Calculated properties

According to r²SCAN, a Cu₇Pd₃(100) slab (C2/m, monoclinic) (19.3 Å thick) has an average nearest-neighbor distance of 2.545 Å, a vertical distance between the film's topmost and bottommost nuclei of 18.04 Å and a shortest interatomic distance d_min of 2.483 Å.

According to vdW-DF-cx, a sheet of Ti3VTe8 (R-3m) (2 layers) has a work function Φ of 4.91 eV.

At the LDA level, a neutral missing carbon atom (v_C) (site 1 of 2) in C₃N (Cmmm, orthorhombic) (supercell of 32 atoms) (remark: doubtful: the moment doesn't fit the electron count, so bands are partly filled on this k-mesh) shows a total spin magnetic moment of the cell of 1.517 Bohr magnetons and a highest spin magnetic moment among all atomic sites of 0.658 Bohr magnetons.

According to GGA-PBEsol, a (001) thin film of Rh₂Cr (~11 Å thick, outermost Cr replaced by Mo) has an average nearest-neighbor distance of 2.570 Å, a thickness excluding van der Waals radii of 9.379 Å and a separation between a replacement atom and the closest atom in the rest of the thin film of 2.608 Å.